Simulation summary

| Crystal | Symmetry | Theory | Temperature coefficient of resistivity at room temperature [% per K] | ρ(77 K) [μΩ·cm] | Resistivity of a 8 nm nanowire along the most favorable of the three axes at room temperature [μΩ·cm] | Current-weighted MFP at room temperature [nm] | Drude relaxation time at room temperature [fs] | Carrier thermal conductivity at room temperature according to the Wiedemann–Franz law [W/(m·K)] |
|---|---|---|---|---|---|---|---|---|
| PtMg$_2$Si | P6$_3$/mmc | PBEsol with spin–orbit coupling | 0.37 | 2.2 | 22 | 14 | 18 | 49 |
| CuYSb$_2$ | P4/nmm | r²SCAN | 0.35 | 3.9 | 35 | 9.6 | 9.1 | 36 |
| AuPdSr$_2$As$_2$ | P$\bar{6}$m2 | PBEsol with spin–orbit coupling | 0.35 | 3.7 | 25 | 14 | 19 | 37 |
| L12 Ir$_3$Ta | Pm$\bar{3}$m | r²SCAN | 0.36 | 1.1 | 25 | 21 | 22 | 94 |
| β-tin | - | r²SCAN | 0.34 | 2.3 | 13 | 8.8 | 5.6 | 69 |
| In$_3$Au$_3$Sr | Pmmn | PBEsol with spin–orbit coupling | 0.34 | 5.6 | 33 | 7.9 | 10 | 29 |
| Ca3Ni6PdB2 | R-3m | r²SCAN | 0.41 | 2.3 | 33 | 18 | 39 | 39 |
| NiSb3 | Im-3 | r²SCAN | 0.35 | 6.1 | 47 | 6.3 | 9.9 | 22 |
| CaHgSn | P63mc | r²SCAN | 0.35 | 14 | 150 | 23 | 29 | 11 |
| Zn$_3$PdRh$_2$Zr$_3$ | P$\bar{6}$2m | r²SCAN | 0.35 | 13 | 52 | 2.6 | 6.0 | 11 |
| LaZn5 | P6/mmm | r²SCAN | 0.35 | 6.1 | 32 | 6.3 | 8.4 | 24 |
| Ir$_2$Si | Pnma | r²SCAN | 0.36 | 7.7 | 60 | 4.5 | 9.9 | 16 |